DFT results

Within HSEsol, LiCuO2 in C2/m, No. 12 is found to have a computed E_g of 2.41 eV.
Within r2SCAN+rVV10, KTl5In6Se12 in P4/nbm, No. 125 is found to have an average volume per atom of 27.9 Å3/atom.
Within G0W0@r2SCAN, PbHfTi2O8 in C2/c, No. 15 is found to have a one-shot GW band gap of 3.69 eV.
Within r²SCAN, Ta2O3 in P4/mmm, No. 123 is found to have a magnetization M of 0.00 μ_B/atom.
Within r²SCAN, a (010)-oriented Si5O4N4 surface in Pmc21, No. 26 is found to have an ionization potential (IP) of 6.91 eV.
PdAgAu in Imm2, No. 44 was studied in r²SCAN, where its magnetization M equals 0.00 μ_B/atom.
Within r²SCAN, Ba2NiGe2 in C2/m, No. 12 is found to have an average volume per atom of 27.1 Å3/atom.
Within learned potential, on a structure that it relaxed and DFT didn't, the (100) surface of Bi3SnTa3WO16 in P-1 (slab: large) is found to have a ML-potential ΔE_ads(OH) on the ML-relaxed, not DFT-relaxed, structure of 1.31 eV.
Within r2SCAN+rVV10, ordered SnTe0.25S0.75 in Pm, No. 6 is found to have an average volume per atom of 26.8 Å3/atom.
a (01-18)-oriented ScNi4As2 surface in R-3m, No. 166 (spin-paired calculation) was studied in r²SCAN, where its specific surface energy equals 1.41 J m⁻².
ZrAsN in Cmcm, No. 63 was studied in r²SCAN, where its bulk modulus K equals 106 GPa.
Within r²SCAN, Ta2NiAs in P21/m, No. 11 is found to have a magnetization M of 0.00 μ_B/atom.
Within r²SCAN, TiAlSn in P4/nmm, No. 129 (remark: the magnetic order is undecided) is found to have a magnetization M of 0.05 μ_B/atom.
1T'-TaTe2 was studied in r2SCAN+rVV10, where its shear modulus μ equals 26 GPa and its elastic modulus equals 65 GPa.
Within r²SCAN, a (10-17)-oriented Lu2CuAl3 surface in R-3m, No. 166 is found to have a specific surface energy of 1.62 J m⁻².
H in an interstitial position in NiBe16Si16As32 in P2, No. 3 was studied in the study of a defect (r2SCAN, against HSE06's band edges), where its E_form (mid-gap Fermi level, growth conditions favoring the defect) equals 1.72 eV.